Relaxed structures from a DFT study of these cases:
- tricarbonyl(trimethylenemethane)ruthenium adsorbed on β-Si3N4(0001) with 6.0 Si-H and 6.0 NH per nm²
- the reaction Ru(tmm)(CO)3 → Ru(tmm)(CO)2* + CO (Ru(tmm)(CO)3 = tricarbonyl(trimethylenemethane)ruthenium) on β-Si3N4(0001) with 6.0 Si-H and 6.0 NH per nm²
- the reaction Si-H* + Ru(tmm)(CO)3 → Si-Ru(CO)3(tmm·H)* (Ru(tmm)(CO)3 = tricarbonyl(trimethylenemethane)ruthenium) on β-Si3N4(0001) with 6.0 Si-H and 6.0 NH per nm²
- the reaction N-H* + Ru(tmm)(CO)3 → N-Ru(CO)3(tmm·H)* (Ru(tmm)(CO)3 = tricarbonyl(trimethylenemethane)ruthenium) on β-Si3N4(0001) with 6.0 Si-H and 6.0 NH per nm²

They can include metastable forms and reference structures, such as a clean host or a free molecule. Learned potentials proposed many of the starting structures, and made any amorphous part.

A slab (C6H42N60O2RuSi45), relaxed in r2SCAN+rVV10 with the first 60 atoms held:
156
Lattice="13.1581 0 0 -6.5791 11.3953 0 0 0 27.5" pbc="T T F"
H 10.907 0.976 6
H 6.859 1.361 6
H 1.971 1.461 6
H 4.328 4.775 6
H 0.28 5.159 6
H 8.55 5.26 6
H -2.251 8.573 6
H 6.859 8.958 6
H 1.971 9.058 6
H 4.546 1.866 6.36
H -0.657 2.727 6.36
H 9.269 3.005 6.359
H -2.033 5.664 6.36
H 5.922 6.525 6.36
H 2.689 6.803 6.359
H 4.546 9.463 6.36
H -0.657 10.323 6.36
H -3.89 10.602 6.359
N 8.772 0 7.197
Si 10.487 0.212 7.197
Si 7.731 1.379 7.197
Si 1.52 2.207 7.197
N -0.203 2.392 7.197
N 4.609 2.426 7.197
N 8.752 2.779 7.197
N 2.193 3.798 7.197
Si 3.908 4.011 7.197
Si 1.152 5.177 7.197
Si 8.099 6.006 7.197
N -1.97 6.225 7.197
N 6.376 6.191 7.197
N 2.173 6.577 7.197
N -4.386 7.597 7.197
Si -2.672 7.809 7.197
Si 7.731 8.975 7.197
Si 1.52 9.804 7.197
N -0.203 9.989 7.197
N 4.609 10.023 7.197
N -4.406 10.375 7.197
N 4.386 0 8.649
N 10.985 1.02 8.649
N 1.97 1.372 8.649
N 6.783 1.406 8.649
Si 5.059 1.591 8.649
Si -1.152 2.42 8.649
Si 9.251 3.586 8.649
N -2.193 3.799 8.649
N 4.406 4.818 8.649
N 0.203 5.205 8.649
N 8.549 5.171 8.649
Si -1.52 5.389 8.649
Si 5.427 6.218 8.649
Si 2.672 7.384 8.649
N 4.386 7.597 8.649
N -2.173 8.617 8.649
N 1.97 8.969 8.649
N 6.782 9.003 8.649
Si 5.059 9.188 8.649
Si -1.152 10.017 8.649
Si -3.908 11.183 8.649
N 8.771 0 10.112
Si 10.488 0.201 10.094
Si 7.739 1.386 10.095
Si 1.506 2.211 10.093
N -0.219 2.393 10.101
N 4.618 2.414 10.101
N 8.76 2.791 10.103
N 2.193 3.798 10.134
Si 3.911 3.997 10.091
Si 1.161 5.185 10.095
Si 8.088 6.01 10.094
N -1.953 6.213 10.106
N 6.359 6.187 10.104
N 2.18 6.589 10.101
N -4.385 7.597 10.11
Si -2.667 7.799 10.096
Si 7.74 8.983 10.094
Si 1.508 9.808 10.095
N -0.22 9.993 10.104
N 4.615 10.009 10.103
N -4.4 10.393 10.105
N 10.965 1.02 11.533
N 1.986 1.404 11.533
N 6.792 1.394 11.535
N 4.371 4.819 11.527
N 0.225 5.165 11.539
N 8.562 5.189 11.532
N -2.196 8.623 11.533
N 1.979 8.984 11.534
N 6.79 8.982 11.531
Si 5.079 1.597 11.568
Si -1.165 2.407 11.562
Si 9.241 3.602 11.568
Si -1.497 5.385 11.571
Si 5.414 6.204 11.567
Si 2.662 7.398 11.566
Si 5.075 9.187 11.568
Si -1.161 10.006 11.571
Si -3.916 11.203 11.569
N 4.385 0.008 11.688
N -2.194 3.799 11.676
N 4.383 7.596 11.679
N -0.148 2.385 12.943
N 6.436 6.165 12.946
N -1.975 6.291 12.949
N 2.128 6.524 12.946
N -4.459 10.334 12.946
Si 10.476 0.253 13.009
Si 7.702 1.349 13.011
Si 1.544 2.166 13.022
N 4.599 2.502 12.952
N 8.701 2.742 12.954
Si 3.918 4.074 13.02
Si 1.106 5.155 13.032
Si 8.142 5.995 13.007
Si -2.683 7.852 13.006
Si 7.7 8.942 13.005
Si 1.561 9.793 13.01
N -0.145 9.964 12.953
N 4.603 10.086 12.952
N 8.772 0 13.156
N -4.385 7.596 13.155
N 2.201 3.784 13.349
H 4.473 1.922 13.771
H -0.623 2.652 13.796
H 9.213 2.972 13.796
H -2.011 5.743 13.799
H 5.978 6.474 13.794
H 2.595 6.804 13.799
H 4.554 9.533 13.797
H -0.602 10.265 13.803
H -3.962 10.57 13.795
H 1.964 1.285 14.111
H 4.421 4.938 14.092
H 0.132 5.212 14.129
H 10.951 1.041 14.167
H 6.782 1.365 14.17
H 8.582 5.194 14.169
H -2.212 8.637 14.169
H 2.006 8.987 14.167
H 6.785 8.96 14.168
H 5.145 3.161 15.647
H 3.657 1.161 15.652
Ru 2.303 3.713 15.904
C 0.458 3.381 16.026
C 2.199 5.581 16.063
O -0.664 3.176 16.203
O 2.196 6.71 16.296
C 3.065 1.639 16.426
C 4.512 3.581 16.421
H 2.331 1.007 16.911
H 4.893 4.471 16.907
C 3.64 2.722 17.146
C 2.707 3.413 17.997
H 1.948 2.834 18.51
H 3.038 4.306 18.513

A slab (C6H42N60O2RuSi45), relaxed in r2SCAN+rVV10 with the first 60 atoms held:
156
Lattice="13.1581 0 0 -6.5791 11.3953 0 0 0 27.5" pbc="T T F"
H 10.907 0.976 6
H 6.859 1.361 6
H 1.971 1.461 6
H 4.328 4.775 6
H 0.28 5.159 6
H 8.55 5.26 6
H -2.251 8.573 6
H 6.859 8.958 6
H 1.971 9.058 6
H 4.546 1.866 6.36
H -0.657 2.727 6.36
H 9.268 3.005 6.359
H -2.033 5.664 6.36
H 5.922 6.525 6.36
H 2.69 6.803 6.359
H 4.546 9.463 6.36
H -0.657 10.323 6.36
H -3.89 10.602 6.359
N 8.772 0 7.197
Si 10.487 0.212 7.197
Si 7.731 1.378 7.197
Si 1.52 2.207 7.197
N -0.203 2.392 7.197
N 4.609 2.426 7.197
N 8.752 2.779 7.197
N 2.193 3.798 7.197
Si 3.908 4.011 7.197
Si 1.152 5.177 7.197
Si 8.099 6.006 7.197
N -1.97 6.225 7.197
N 6.376 6.19 7.197
N 2.173 6.577 7.197
N -4.386 7.597 7.197
Si -2.672 7.809 7.197
Si 7.731 8.975 7.197
Si 1.52 9.804 7.197
N -0.203 9.989 7.197
N 4.609 10.023 7.197
N -4.406 10.375 7.197
N 4.386 0 8.649
N 10.985 1.02 8.649
N 1.97 1.372 8.649
N 6.782 1.406 8.649
Si 5.059 1.591 8.649
Si -1.152 2.42 8.649
Si 9.251 3.586 8.649
N -2.193 3.798 8.649
N 4.406 4.818 8.649
N 0.203 5.205 8.649
N 8.549 5.171 8.649
Si -1.52 5.39 8.649
Si 5.427 6.218 8.649
Si 2.672 7.384 8.649
N 4.386 7.597 8.649
N -2.173 8.617 8.649
N 1.97 8.969 8.649
N 6.782 9.003 8.649
Si 5.059 9.188 8.649
Si -1.152 10.017 8.649
Si -3.908 11.183 8.649
N 8.77 0.001 10.109
Si 10.486 0.201 10.093
Si 7.739 1.386 10.094
Si 1.509 2.211 10.095
N -0.218 2.391 10.105
N 4.613 2.412 10.1
N 8.761 2.791 10.103
N 2.193 3.797 10.114
Si 3.91 4 10.095
Si 1.161 5.185 10.093
Si 8.089 6.01 10.094
N -1.963 6.212 10.104
N 6.361 6.189 10.103
N 2.183 6.589 10.105
N -4.385 7.597 10.109
Si -2.67 7.799 10.095
Si 7.738 8.981 10.093
Si 1.509 9.809 10.094
N -0.22 9.991 10.105
N 4.616 10.011 10.105
N -4.403 10.392 10.105
N 10.956 1.025 11.529
N 1.973 1.391 11.55
N 6.789 1.388 11.531
N 4.386 4.821 11.534
N 0.212 5.184 11.53
N 8.563 5.187 11.532
N -2.197 8.62 11.533
N 1.987 8.991 11.532
N 6.79 8.973 11.527
Si 5.075 1.59 11.563
Si -1.168 2.402 11.563
Si 9.241 3.599 11.569
Si -1.504 5.39 11.568
Si 5.421 6.206 11.568
Si 2.668 7.405 11.567
Si 5.078 9.19 11.571
Si -1.163 10.003 11.57
Si -3.921 11.192 11.575
N 4.381 0.002 11.685
N -2.192 3.798 11.684
N 4.389 7.598 11.68
N 4.592 2.49 12.943
Si 10.474 0.257 13.008
Si 7.696 1.347 13.008
Si 1.542 2.237 12.995
N -0.155 2.355 12.961
N 8.693 2.742 12.953
Si 3.898 4.056 13.007
Si 1.115 5.168 13.006
Si 8.142 5.989 13.008
N 6.436 6.157 12.953
N -1.969 6.291 12.953
N 2.123 6.548 12.952
Si -2.682 7.849 13.008
Si 7.699 8.93 13
Si 1.564 9.794 13.009
N -0.144 9.959 12.951
N 4.617 10.099 12.953
N -4.469 10.327 12.951
N 8.771 0.001 13.152
N 2.188 3.812 13.154
N -4.382 7.589 13.154
H 4.452 1.906 13.757
H -0.611 2.7 13.796
H 9.196 2.977 13.799
H -1.998 5.744 13.803
H 5.983 6.488 13.795
H 2.602 6.798 13.807
H 4.68 9.594 13.827
H -0.604 10.235 13.808
H -4.004 10.582 13.816
H 2.21 1.309 14.06
H 10.938 1.056 14.162
H 6.777 1.36 14.168
H 4.361 4.839 14.173
H 0.198 5.182 14.16
H 8.588 5.188 14.17
H -2.212 8.635 14.17
H 6.777 8.923 14.153
H 2.003 8.994 14.172
H -2.232 11.282 15.265
C 0.429 0.147 15.748
H 4.656 2.326 15.698
Ru 1.903 1.326 15.79
O 6.109 10.837 15.869
C 0.853 2.851 16.135
C -2.977 11.257 16.056
C 3.876 2.241 16.445
H -3.265 10.271 16.4
O 0.23 3.765 16.453
C 3.563 0.957 16.974
H 3.749 3.109 17.081
C 2.435 0.936 17.865
H -4.499 11.376 18.232
H 2.284 1.779 18.529

A slab (C7H42N60O3RuSi45), relaxed in r2SCAN+rVV10 with the first 60 atoms held:
158
Lattice="13.1581 0 0 -6.5791 11.3953 0 0 0 27.5" pbc="T T F"
H 10.907 0.976 6
H 6.859 1.361 6
H 1.971 1.461 6
H 4.328 4.775 6
H 0.28 5.159 6
H 8.55 5.26 6
H -2.251 8.573 6
H 6.859 8.958 6
H 1.971 9.058 6
H 4.546 1.866 6.36
H -0.657 2.727 6.36
H 9.268 3.005 6.359
H -2.033 5.664 6.36
H 5.922 6.525 6.36
H 2.69 6.803 6.359
H 4.546 9.463 6.36
H -0.657 10.323 6.36
H -3.89 10.602 6.359
N 8.772 0 7.197
Si 10.487 0.212 7.197
Si 7.731 1.378 7.197
Si 1.52 2.207 7.197
N -0.203 2.392 7.197
N 4.609 2.426 7.197
N 8.752 2.779 7.197
N 2.193 3.798 7.197
Si 3.908 4.011 7.197
Si 1.152 5.177 7.197
Si 8.099 6.006 7.197
N -1.97 6.225 7.197
N 6.376 6.19 7.197
N 2.173 6.577 7.197
N -4.386 7.597 7.197
Si -2.672 7.809 7.197
Si 7.731 8.975 7.197
Si 1.52 9.804 7.197
N -0.203 9.989 7.197
N 4.609 10.023 7.197
N -4.406 10.375 7.197
N 4.386 0 8.649
N 10.985 1.02 8.649
N 1.97 1.372 8.649
N 6.782 1.406 8.649
Si 5.059 1.591 8.649
Si -1.152 2.42 8.649
Si 9.251 3.586 8.649
N -2.193 3.798 8.649
N 4.406 4.818 8.649
N 0.203 5.205 8.649
N 8.549 5.171 8.649
Si -1.52 5.39 8.649
Si 5.427 6.218 8.649
Si 2.672 7.384 8.649
N 4.386 7.597 8.649
N -2.173 8.617 8.649
N 1.97 8.969 8.649
N 6.782 9.003 8.649
Si 5.059 9.188 8.649
Si -1.152 10.017 8.649
Si -3.908 11.183 8.649
N 8.771 0.002 10.102
Si 10.484 0.205 10.093
Si 7.742 1.393 10.092
Si 1.508 2.214 10.091
N -0.219 2.394 10.103
N 4.612 2.414 10.1
N 8.761 2.799 10.123
N 2.191 3.801 10.108
Si 3.906 3.998 10.088
Si 1.158 5.186 10.094
Si 8.092 6.005 10.089
N -1.968 6.212 10.106
N 6.364 6.19 10.104
N 2.181 6.591 10.104
N 8.77 7.595 10.117
Si -2.67 7.801 10.094
Si 7.739 8.984 10.095
Si 1.509 9.812 10.091
N -0.22 9.985 10.102
N 4.618 10.013 10.102
N -4.398 10.388 10.105
N 10.953 1.032 11.528
N 1.995 1.395 11.525
N 6.785 1.37 11.515
N 4.383 4.824 11.521
N 0.208 5.184 11.532
N 8.568 5.19 11.538
N -2.207 8.634 11.53
N 1.984 8.993 11.53
N 6.791 8.987 11.537
Si 5.082 1.598 11.566
Si -1.163 2.409 11.568
Si 9.224 3.571 11.644
Si -1.51 5.382 11.569
Si 5.409 6.205 11.559
Si 2.662 7.406 11.566
Si 5.072 9.196 11.568
Si -1.157 10.011 11.568
Si -3.91 11.204 11.564
N 4.388 0.007 11.689
N 10.959 3.796 11.696
N 4.389 7.601 11.684
N -0.135 2.342 12.939
N 4.615 2.513 12.949
Si 8.126 6.047 12.941
N -1.972 6.306 12.946
N 2.12 6.545 12.946
N 4.6 10.098 12.948
Si 10.47 0.269 13.004
Si 7.708 1.39 12.989
Si 1.566 2.196 12.998
Si 3.885 4.067 12.996
Si 1.122 5.153 13.002
N 6.428 6.161 12.958
Si -2.673 7.866 13.005
Si 7.695 8.974 13.01
Si 1.563 9.811 12.999
N -0.146 9.949 12.954
N -4.46 10.355 12.955
N 8.768 0.02 13.138
N 8.648 2.797 13.052
N 2.188 3.801 13.149
N -4.388 7.615 13.163
H 4.526 1.947 13.784
H -0.581 2.626 13.799
H -1.854 5.819 13.823
H 5.997 6.586 13.77
H 2.607 6.792 13.798
H 4.546 9.548 13.795
H -0.581 10.346 13.778
H -3.964 10.602 13.802
H 6.729 1.299 14.095
H 4.335 4.894 14.132
H 10.963 1.035 14.166
H 2.023 1.403 14.161
H 0.218 5.191 14.166
H 8.656 5.303 14.18
H -2.214 8.638 14.179
H 2.022 9.02 14.165
H 6.783 8.971 14.176
Ru 8.719 3.714 15.024
C 10.631 3.71 15.134
H 8.911 1.056 15.37
C 6.8 3.526 15.36
O -1.428 3.67 15.448
O 5.744 3.46 15.776
H 6.265 0.956 16.143
C 8.971 1.818 16.144
H 9.988 1.845 16.531
C 8.754 4.693 16.615
H 0.699 11.025 16.667
C 6.885 0.606 16.97
C 8.022 1.546 17.257
O 8.791 5.351 17.553
H 6.251 0.468 17.845
C 8.204 2.045 18.485
H 9.042 2.694 18.714
H 7.523 1.816 19.295

A slab (C7H42N60O3RuSi45), relaxed in r2SCAN+rVV10 with the first 60 atoms held:
158
Lattice="13.1581 0 0 -6.5791 11.3953 0 0 0 27.5" pbc="T T F"
H 10.907 0.976 6
H 6.859 1.361 6
H 1.971 1.461 6
H 4.328 4.775 6
H 0.28 5.159 6
H 8.55 5.26 6
H -2.251 8.573 6
H 6.859 8.958 6
H 1.971 9.058 6
H 4.546 1.866 6.36
H -0.657 2.727 6.36
H 9.268 3.005 6.359
H -2.033 5.664 6.36
H 5.922 6.525 6.36
H 2.69 6.803 6.359
H 4.546 9.463 6.36
H -0.657 10.323 6.36
H -3.89 10.602 6.359
N 8.772 0 7.197
Si 10.487 0.212 7.197
Si 7.731 1.378 7.197
Si 1.52 2.207 7.197
N -0.203 2.392 7.197
N 4.609 2.426 7.197
N 8.752 2.779 7.197
N 2.193 3.798 7.197
Si 3.908 4.011 7.197
Si 1.152 5.177 7.197
Si 8.099 6.006 7.197
N -1.97 6.225 7.197
N 6.376 6.19 7.197
N 2.173 6.577 7.197
N -4.386 7.597 7.197
Si -2.672 7.809 7.197
Si 7.731 8.975 7.197
Si 1.52 9.804 7.197
N -0.203 9.989 7.197
N 4.609 10.023 7.197
N -4.406 10.375 7.197
N 4.386 0 8.649
N 10.985 1.02 8.649
N 1.97 1.372 8.649
N 6.782 1.406 8.649
Si 5.059 1.591 8.649
Si -1.152 2.42 8.649
Si 9.251 3.586 8.649
N -2.193 3.798 8.649
N 4.406 4.818 8.649
N 0.203 5.205 8.649
N 8.549 5.171 8.649
Si -1.52 5.39 8.649
Si 5.427 6.218 8.649
Si 2.672 7.384 8.649
N 4.386 7.597 8.649
N -2.173 8.617 8.649
N 1.97 8.969 8.649
N 6.782 9.003 8.649
Si 5.059 9.188 8.649
Si -1.152 10.017 8.649
Si -3.908 11.183 8.649
N 8.772 0 10.112
Si 10.488 0.2 10.095
Si 7.739 1.386 10.094
Si 1.508 2.212 10.094
N -0.219 2.392 10.105
N 4.616 2.413 10.104
N 8.761 2.79 10.103
N 2.192 3.799 10.112
Si 3.908 3.999 10.091
Si 1.16 5.185 10.095
Si 8.089 6.011 10.091
N -1.963 6.212 10.104
N 6.361 6.19 10.102
N 2.182 6.59 10.104
N -4.386 7.598 10.11
Si -2.67 7.799 10.095
Si 7.739 8.983 10.095
Si 1.509 9.807 10.095
N -0.219 9.992 10.104
N 4.616 10.009 10.104
N -4.398 10.389 10.105
N 10.964 1.018 11.536
N 1.981 1.392 11.534
N 6.792 1.392 11.535
N 4.384 4.82 11.529
N 0.212 5.187 11.535
N 8.564 5.188 11.527
N -2.196 8.622 11.533
N 1.982 8.986 11.534
N 6.792 8.986 11.535
Si 5.077 1.594 11.57
Si -1.163 2.403 11.569
Si 9.242 3.601 11.567
Si -1.504 5.389 11.569
Si 5.421 6.202 11.567
Si 2.666 7.399 11.57
Si 5.076 9.186 11.57
Si -1.162 10.005 11.568
Si -3.916 11.2 11.569
N 4.385 0.005 11.685
N -2.193 3.797 11.686
N 4.389 7.594 11.681
N 6.441 6.148 12.95
Si 10.476 0.246 13.009
Si 7.701 1.347 13.009
Si 1.556 2.196 13.007
N -0.148 2.36 12.955
N 4.607 2.499 12.957
N 8.696 2.745 12.956
Si 3.885 4.056 12.997
Si 1.121 5.153 13.009
Si 8.149 5.998 12.999
N -1.975 6.293 12.952
N 2.125 6.539 12.955
Si -2.683 7.854 13.008
Si 7.701 8.949 13.009
Si 1.56 9.792 13.009
N -0.146 9.964 12.951
N 4.6 10.08 12.957
N -4.46 10.343 12.955
N 8.772 0 13.159
N 2.186 3.798 13.16
N -4.386 7.601 13.152
H 4.516 1.929 13.788
H -0.604 2.687 13.797
H 9.246 2.942 13.781
H -2.025 5.741 13.798
H 5.997 6.515 13.781
H 2.634 6.78 13.796
H 4.511 9.507 13.787
H -0.603 10.274 13.799
H -3.949 10.571 13.797
H 10.944 1.039 14.169
H 2.007 1.398 14.171
H 6.783 1.361 14.171
H 4.345 4.853 14.156
H 0.205 5.165 14.172
H 8.625 5.203 14.15
H -2.214 8.641 14.17
H 1.999 8.992 14.172
H 6.789 8.958 14.174
H 6.045 4.032 15.188
O 4.362 7.549 15.351
H 7.732 4.047 15.906
C 6.668 4.17 16.062
C 5.069 6.973 16.052
H 4.081 4.151 16.725
O 8.815 7.437 16.687
C 7.816 6.927 16.909
Ru 6.168 6.01 17.268
C 6.141 3.928 17.366
C 4.768 4.283 17.552
H 8.078 4.156 18.318
C 7.011 4.293 18.441
H 4.342 4.221 18.545
C 5.652 7.029 18.801
H 6.638 4.241 19.457
O 5.351 7.601 19.745
